Formula	Space group	Theory	Energy of mixing ΔE_mix (reference states: ZrSnSe4 and HfSnSe4, both in space group I-4) [meV per atom]
ordered Hf0.5Zr0.5SnSe4	C2	DFT (PBEsol)	0.021